Simulation summary

Q: What does r2SCAN+rVV10//rev-vdW-DF2 give for the elementary step SiH2I2* → SiHI2* + H* on the Co/Si-terminated CoSi(100) surface precovered by 2.6 acac nm⁻² (1.56 nm² cell, acac: acetylacetonate) (remark: not checked against measurements; it may split as it lands; the slab's lower magnetic state isn't used)?
A: The reaction energy E_rxn, non-interacting separate adsorbates is -0.28 eV.

Q: What does optB88-vdW//rev-vdW-DF2 give for the reaction CH2CCHC* → CH2C* + CHC* on Ir(111) precovered with 3.9 C per nm² (1.03 nm² cell) (remark: not checked against measurements; the layer rearranges into a higher form than its reference, and a lower one may exist; the search may have missed a lower arrangement of the layer)?
A: The reaction energy E_rxn, non-interacting separate adsorbates is 0.62 eV.

Task: estimate the r2SCAN+rVV10//rev-vdW-DF2 result for the reaction TiCpCl3* → TiCpCl2* + Cl* on Si/Ti-terminated Ti5Si3(0001) (remark: this method puts whole depositions too far uphill; run without spin, with rev-vdW-DF2's change with spin added; the program warned about an electronic state; an adsorbate's ring lies on the surface, and has nearly left its metal).
Answer: reaction energy E_rxn, non-interacting separate adsorbates -2.61 eV

Task: estimate the optB88-vdW//rev-vdW-DF2 result for the reaction Me-amd* → CH3CNCH3* + CH3N* on Sc/Si-terminated ScSi(010) (axes c < a < b) (Me-amd: N,N'-dimethylacetamidinate) (remark: not checked against measurements).
Answer: reaction energy E_rxn, non-interacting separate adsorbates 0.73 eV

Q: What does optB88-vdW//rev-vdW-DF2 give for the reaction Si2H6* → 2 SiH3* on Ru(10-15) precovered with 5.9 Si per nm² (1.35 nm² cell) (remark: not checked against measurements; an adsorbate has partly split; an adsorbed state may be short-lived; it may split as it lands)?
A: The reaction energy E_rxn, non-interacting separate adsorbates is -1.38 eV.

Q: What does rev-vdW-DF2 give for the reaction Al(CH2CHCH2)(N(CH3)2)* → Al(N(CH3)2)* + CH2CHCH2* on Al-terminated Ni2Al3(10-11) (remark: this method puts whole depositions too far uphill)?
A: The reaction energy E_rxn, non-interacting separate adsorbates is 0.08 eV.

Task: estimate the RPBE//rev-vdW-DF2 result for CH3C(CH2)N* → CH3C(CH)N* + H*, Al/Cu-terminated θ-CuAl2(101) (remark: not checked against measurements; the surface itself rearranges).
Answer: reaction energy E_rxn, non-interacting separate adsorbates 0.10 eV

Task: estimate the r2SCAN+rVV10 result for the ligand transfer F* + CH3COCl → Cl* + CH3COF, which hands Cl to a top Al atom (originally bonded to 3 O and 3 F) on α-Al2O3(0001) slab with a fluorinated surface holding 15.3 F per nm² (surface area of 1.37 nm² per cell) (remark: not checked against measurements; a surface atom is also pulled from its site; the product has a lower form).
Answer: reaction energy from the separated reactants to the separated products 2.70 eV and energy to desorb the gaseous product 0.55 eV

Q: What does rev-vdW-DF2//r2SCAN+rVV10 give for the etch step *WO + *Cl → WOCl(g) (the W is an adatom, and takes Cl from the terrace) on W(110) with 0.9 Cl per nm² on its terrace (1.13 nm² cell) (remark: not checked against measurements)?
A: The reaction energy with the products still adsorbed is -0.55 eV.

Q: What does r2SCAN+rVV10//rev-vdW-DF2 give for the surface step CHCCHCHCC* + O* → CCCHCHCC* + OH* on the (100) face of rhodium (remark: not checked against measurements)?
A: The reaction energy E_rxn, non-interacting separate adsorbates is 0.03 eV.

Task: estimate the r2SCAN+rVV10//rev-vdW-DF2 result for the reaction Al(CH3O)I* → Al(CH3O)* + I* on Al-terminated D023-ZrAl3(110) (remark: this method puts whole depositions too far uphill).
Answer: reaction energy E_rxn, non-interacting separate adsorbates 0.35 eV

Q: What does rev-vdW-DF2//r2SCAN+rVV10 give for the ligand transfer Cl* + Sn(acac)2 → acac* + SnCl(acac), which hands acac to a top Cu atom (originally bonded to 4 Cl) on (001) CuCl2 surface (surface area of 1.67 nm² per cell) (remark: not checked against measurements; a lower magnetic state may exist; its electronic state is in doubt)?
A: The energy of the separated products relative to the separated reactants, in the most stable surface configuration found is 0.57 eV.

Task: estimate the r2SCAN+rVV10//rev-vdW-DF2 result for the reaction H2O* + O* → 2 OH* on Si/Ti-terminated C54-TiSi2(131) (axes a < b < c) (remark: not checked against measurements).
Answer: reaction energy E_rxn, non-interacting separate adsorbates 0.13 eV

Q: What does HSE06-D3(BJ)//r2SCAN+rVV10 give for the reaction O-SiH2(NEt2)* + H2O2 → O-SiH2(OOH)* + HNEt2 (co-reactant's ligand exchange; following O-H* + SiH2(NEt2)2 → O-SiH2(NEt2)* + HNEt2; the grafted Si is bonded to one O of the surface) on (101) face of α-cristobalite (SiO2) bearing 4.9 single silanols (≡Si–OH) per square nanometre (in-plane supercell area of 1.63 nm²) (remark: not checked against measurements; other bonds change too)?
A: The reaction energy from separated reactants to separated products is -0.22 eV, the pre-desorption reaction energy E_rxn (vs. separated reactants) is -1.03 eV and the energy of desorption of the volatile reaction product is 0.80 eV.

Q: What does optB88-vdW//rev-vdW-DF2 give for the dissociation of adsorbed CHC(O)CHC(O)O into adsorbed CC(O)CHC(O)O and H on Pt(111) (remark: not checked against measurements)?
A: The reaction energy E_rxn, non-interacting separate adsorbates is 0.18 eV.

Q: What does PBE0-D3(BJ) on r2SCAN+rVV10 geometries give for the reaction P-O + H2S → P-SH + H-O of one molecule with one P-O bond in phosphosilicate glass with one P to eight Si (modelled as Si32P4O74) (lowest found in a search over such bonds) (remark: the same calculation in r2SCAN+rVV10 missed its lab check on reaction energies; the glass is a bond-switching model)?
A: The energy of the product minus that of the free molecule plus the empty glass is -0.22 eV.